When a film with its surfaces parallel to the (001) planes of Pt$_2$Fe$_2$V (~8 Å slab cut parallel to {110} of the tetragonal parent structure, with Ir occupying the outermost Pt sites) is calculated with mBEEF (remark: doubtful), the calculated band gap is 0.0 eV.
When the (001) surface of YSeO3F (space group P21/c) (10.6 Å film) is calculated with DFT (r2SCAN), the calculated band gap is 4.4 eV.
When the (100) surface plane of Nb$_3$Si$_2$ (space group P4/mbm) (t$_{film}$ = 16.8 Å) is calculated with hybrid DFT (HSE06), the calculated band gap is 0.0 eV.
When Ni$_3$CoPt$_4$Mn (space group Imm2) is calculated with hybrid DFT (HSE06), the calculated band gap is 0.0 eV.
We ran PBEsol+D3 on Mg$_2$Ge$_2$PAs$_3$ (space group C2) and found that its calculated band gap is 0.9 eV.
When a film with its surfaces parallel to the (110) planes of Al$_3$Cu$_4$W (approximately 8 Å thick, with Ta on the outermost Al sites) is calculated with hybrid DFT (HSE06), the calculated band gap is 0.0 eV.
When the (001) surface plane of TaAsTe (space group Immm) (t$_{film}$ = 12.9 Å) is calculated with hybrid DFT (HSE06), the calculated band gap is 0.0 eV.
When the (110) surface of MgNbCo2 (space group P4/mmm) (6.4 Å film) is calculated with hybrid DFT (HSE06), the calculated band gap is 0.0 eV.
We ran hybrid DFT (HSE06) on the (100) surface plane of Ga$_2$CuSc$_2$ (space group P4/mbm) (t$_{film}$ = 12.9 Å) and found that its calculated band gap is 0.0 eV.
When InSe$_3$ (space group P1) is calculated with PBEsol+D3(BJ), the calculated band gap is 0.6 eV.
When the (110) surface plane of ZnAgMn (space group P4/nmm) (t$_{film}$ = 5.9 Å) is calculated with DFT (r2SCAN), the calculated band gap is 0.0 eV.
We ran hybrid DFT (HSE06) on the (001) surface plane of CuCo$_4$Se$_8$ (space group F$\bar{4}$3m) (t$_{film}$ = 9.8 Å) and found that its calculated band gap is 0.0 eV.
We ran BEEF-vdW on Ag5Se4 (space group I4/m) and found that its calculated band gap is 0.0 eV.
We ran hybrid DFT (HSE06) on the (010) surface plane of PtBa$_6$As$_2$ (space group C2/m) (t$_{film}$ = 9.2 Å) and found that its calculated band gap is 0.0 eV.
We ran DFT (r2SCAN) on the (101) surface plane of Nb$_4$TiGe$_3$ (space group I4/mcm) (t$_{film}$ = 6.7 Å) and found that its calculated band gap is 0.0 eV.
We ran rev-vdW-DF2 on the (100) surface plane of aluminium sulfide (space group C2/m) (t$_{film}$ = 14.9 Å) and found that its calculated band gap is 1.7 eV. Experiment gives bulk Al2S3 (α, P61) a band gap of 4.1 eV (300 K).